Calculated properties

DFT (PBE) run on LiLa2Ni2 (space group P4/mbm) finished: net spin moment = 0.00 Bohr magnetons per atom
DFT (PBEsol) run on LaCaAlTiO6 (space group F-43m) finished: E_form = -3.34 eV/atom